Calculations on a surface Mo atom (bonded to 2 O and 10 Mo, and to Cl of the adsorbate; 1.1 Å below the adsorbate-free surface's top heavy atom; one of 2 alike) beside reacted MoCl5 (split into Cl4Mo (on Mo and O) and Cl (on Mo)) on Mo(110), with half a layer of O in threefold hollows (2×1) (coverage 0.89 per nm²) with r2SCAN+rVV10 (remark: other products may be lower) yield a shortest bond length Mo-O of 2.03 Å, a longest bond length Mo-O of 2.05 Å, a shortest bond length Mo-Mo of 2.64 Å, a longest bond length Mo-Mo of 3.17 Å and a bond length Mo-Cl (to the adsorbate) of 2.92 Å.